DFT results

GaAlN2 [Pna21] (temperature: 600, bands: hse06, carriers: holes, doping: 19) was studied in AMSET without the carriers' screening of phonons (r²SCAN's bands fitted to HSE06's, with spin-orbit coupling), where its S (AMSET, p = 10¹⁹ cm⁻³, T = 600 K) equals 482 μV/K, its AMSET-calculated p-type power factor maximized over carrier concentration at 600 K equals 10.4 μW/(cm K²), its maximum p-type power factor along the best axis at 600 K from AMSET equals 11.0 μW/(cm K²), its best-to-worst-axis S²σ ratio at 600 K from AMSET, at the hole concentration that maximises the best-axis S²σ equals 1.1 and its ZT_max (p-type, T = 600 K, κ_ph assumed) equals 0.45.